1. Al_4 on F-terminated TiN(111), F filling every site of the next N layer: r²SCAN+rVV10 (remark: an idealized termination; this method missed its lab check; reactions weren't searched for, so a lower one may exist) energy of a form that breaks surface bonds, relative to the lowest intact form -3.56 eV
2. a 3-atom Re cluster on bare GaAs(110): r²SCAN+rVV10 (remark: this method missed its lab check; reactions weren't searched for, so a lower one may exist) energy of a form that breaks surface bonds, relative to the lowest intact form -0.93 eV
3. a 5-atom Nb cluster on bare tetragonal W2N(001), of the β-Mo2N type: DFT (PBEsol) (remark: the surface is metastable, as it has a lower form; the same calculation in r2SCAN+rVV10 missed its lab check; reactions weren't searched for, so a lower one may exist) energy of a form that breaks surface bonds, relative to the lowest intact form -0.73 eV
4. a 2-atom Mo cluster on θ-TaN(0001), with a full layer of NH in the places of the next N: DFT (PBEsol) (remark: an idealized termination; the same calculation in r2SCAN+rVV10 missed its lab check; reactions weren't searched for, so a lower one may exist) energy of a form that breaks surface bonds, relative to the lowest intact form -2.88 eV
5. a 6-atom Sn cluster on bare Ge(100), with buckled dimers (p(2×2)): r²SCAN+rVV10 (remark: this method missed its lab check; reactions weren't searched for, so a lower one may exist) energy of a form that breaks surface bonds, relative to the lowest intact form -0.18 eV
6. Re_5/CoSi2(111) (bare, Si-Co-Si-terminated): r²SCAN+rVV10 (remark: this method missed its lab check; reactions weren't searched for, so a lower one may exist) energy of a form that breaks surface bonds, relative to the lowest intact form -1.40 eV